Simulation summary

According to DFT (PBEsol), SnGe2C3Si2 in P1, triclinic has a cell volume per atom of 14.3 Å^3/atom.

At the DFT (r2SCAN) level, Nb2CoIrNi8 in P-4m2 shows a cell volume per atom of 11.9 Å^3/atom.